- 4H-SiC, Si-Cl pair (Si_C–Cl_C), 4H structure, charge state +3, defect point group C1: HSE06 at r2SCAN's lattice mean distance from Si to 4 Si neighbours (for the defect's Si) 2.145 Å